{"compound": "pristine copper (111) substrate", "system": "surface Cu atom (bonded to H and 9 Cu; level with the adsorbate-free surface's top heavy atom; one of 6 alike) beside the adsorbed product of the step SiH3* → SiH2* + H* (earlier: SiH4 dissociates at its bond to H), surface concentration Γ = 1.14 nm⁻²", "method": "r2SCAN+rVV10", "remark": "the product may have lower forms", "length of the Cu–H bond [Å]": 1.72, "shortest Cu–Cu bond [Å]": 2.48, "longest Cu–Cu bond length [Å]": 2.55}